Zr2Mn6B [Fm-3m] / SevenNet-0 (machine-learned potential) (remark: without LO-TO splitting) / highest phonon wavenumber at q = 0 (without LO–TO splitting) 588 cm-1
CaNaAuGeS4 [C2], -4.5% biaxial strain in the (010) plane / MACE-MPA-0 (machine-learned potential) / elastic strain energy 22.25 meV/atom / average of the two in-plane principal stresses (tension taken as positive) -3.460 GPa
Mg2HgZnSe3S [Cm], at 4.5 GPa / PBEsol / orientationally averaged effective hole mass (harmonic average) 0.326 m_0
Zr5TaSi4 [P4/m], biaxially strained by +1.2% in the (001) plane / r2SCAN / electronic DOS in a window of about ±0.2 eV centered on the Fermi energy 0.609 states/eV per atom / elastic strain energy 4.646 meV/atom / average of the two in-plane principal stresses (tension taken as positive) 3.370 GPa